{"compound": "[SiO₂(OH)₂]²⁻ + C₆H₅NO₂ ⇌ [SiO₂(C₆H₄NO₂)(OH)]²⁻ + H₂O in water", "system": "ligand, in any protonation state: picolinate", "method": "LC-ωPBE-D3(BJ)/SMD//B3LYP-D4 with no outer waters", "remark": "not checked against measurements, and ωB97M-V/SMD's mean absolute error on binding constants is 8.1 log units", "log K at 25 °C": -4.1}
{"compound": "the gas-phase ion-pair formation e⁻ + Zn(dmae)2 → Zn(dmae)⁻ (rearranged) + dmae⁺ (rearranged) + e⁻", "system": "dmae: 2-dimethylaminoethoxo", "method": "ωB97M-V//ωB97X-D3(BJ)", "remark": "not checked against measurements", "thermodynamic energy threshold E_thr at 0 K [eV]": 7.84}
{"compound": "reaction cyclo[C(CH2CH3)CH2CHCHCHCH]* → PhEt* + H* on Mo(110)", "system": "PhEt: ethylbenzene", "method": "r²SCAN+rVV10//rev-vdW-DF2", "remark": "not checked against measurements", "reaction energy at infinite separation of the adsorbed species [eV]": -1.00}
{"compound": "amorphous InGaZnO4", "system": "Ga atom (bonded to 5 O; to 6 O without the defect; 2.32 Å from the defect) at an O vacancy holding two H (charge 0; as two H on metals; the missing O was bonded to 2 In, 1 Ga and 1 Zn; nearest metals In at 2.1 Å, Zn at 2.2 Å, Ga at 2.3 Å, In at 2.6 Å and Zn at 3.0 Å)", "method": "r2SCAN", "remark": "such values missed their lab check; a learned potential made the glass", "nuclear quadrupole coupling constant C_Q of ⁷¹Ga [MHz]": 20.9, "quadrupolar asymmetry": 0.39}
{"compound": "mono-H-terminated Si(111), one H per top-layer Si", "system": "etch step (*Si)2Si(OH)2 + H2O(g) + NH3(g) → (*Si)Si(OH)3 + *SiH + NH3(g) (H2O breaking the Si-Si back bond, with NH3 as the proton's relay; once the site has reacted with 1 H2O), in-plane supercell area: 1.15 nm2", "method": "transition-state theory on rev-vdW-DF2//r²SCAN+rVV10", "remark": "r2SCAN+rVV10 missed its lab check on barriers; a higher saddle may lie on the way", "common logarithm of the elementary-step rate constant in s⁻¹ at 25 °C, referenced to the adsorbed state": -5.4, "common logarithm of the elementary-step rate constant in s⁻¹ at 250 °C, referenced to the adsorbed state": 1.9, "common logarithm of the elementary-step rate constant in s⁻¹ at 600 °C, referenced to the adsorbed state": 5.9}
{"compound": "α-AlF₃(01-12) with an added AlF₃ monomer", "system": "ligand transfer F* + AlCl(CH3)2 → CH3* + AlFCl(CH3), which hands CH3 to the added Al atom (originally bonded to 5 F; already with 2 CH3 in place of as many F), in-plane supercell area: 1.92 nm2", "method": "r²SCAN+rVV10", "C-Al separation at the saddle point (bond formed in the reaction) [Å]": 2.11, "Al-F separation at the saddle point (bond formed in the reaction) [Å]": 1.89, "Al-C separation at the saddle point (bond broken in the reaction) [Å]": 2.12, "lower bound on the imaginary frequency of the transition state [cm⁻¹]": 78}
{"compound": "Cl at the coincidence interface of Mo(110) with N-terminated TiN(111)", "system": "one solute atom per 0.98 nm², matched at 14:13 surface cells, rotated by 0.8°, TiN strained by 0.2% and -2.7%", "method": "PBEsol", "remark": "the same calculation in r2SCAN missed its lab check; an idealized interface, with no sites tried inside the TiN; the fracture surfaces are metastable", "Rice-Wang embrittlement energy per solute atom, signed negative for embrittlers and positive for cohesion enhancers, solute ending up on the TiN fracture surface [eV]": -3.12}
{"compound": "reaction tmm* → CH2C(CH)CH2* + H* on Ru(0001)", "system": "tmm: trimethylenemethane", "method": "rev-vdW-DF2", "C-H bond length in the transition state (breaking bond) [Å]": 1.60, "magnitude of the imaginary vibrational wavenumber at the saddle point, slab kept rigid [cm⁻¹]": 811, "transition-state net Bader charge of the adsorbate [e]": -0.57, "ZPVE correction to the forward barrier height [eV]": -0.18}
{"compound": "loss of one H atom from adsorbed CH₃CHCH₂ to the Ir(111) surface, leaving CH₃CHCH* and H*", "method": "r²SCAN+rVV10//rev-vdW-DF2", "remark": "the same calculation in rev-vdW-DF2 missed its lab check", "activation energy from the adsorbed reactant [eV]": 0.17, "E_a,app (from the gas-phase reactant) [eV]": -1.42}
{"compound": "TiN (titanium nitride)", "space_group": "Fm-3m", "system": "biaxial tension, ε_xx = ε_yy, σ_zz = 0, z ⊥ (111)", "method": "r2SCAN", "remark": "past the first instability in r2SCAN", "true stress averaged over the two in-plane directions at ε_biax = 20% [GPa]": 53.0}
{"compound": "an isolated pair of neutral Si and Zn atoms", "system": "lowest electronic state found, the interaction energy over the bare nuclei's repulsion", "method": "scalar-relativistic r²SCAN", "remark": "not checked against measurements", "screening function at an interatomic distance of 1.8 Å": 0.000255, "screening function at an interatomic distance of 2 Å": -0.000184, "screening function at an interatomic distance of 2.2 Å": -0.000375}
{"compound": "gas-phase reaction Zr(OMe)4 + NH3 → Zr(NH2)(OMe)3 + MeOH", "method": "ωB97M(2)//PBE0-D3(BJ)", "remark": "not checked against measurements; the saddle lies below the separated products; the barrier from the reactants' complex may be much higher", "one-step activation enthalpy at 298 K relative to the separated reactants [kJ mol⁻¹]": 42.2}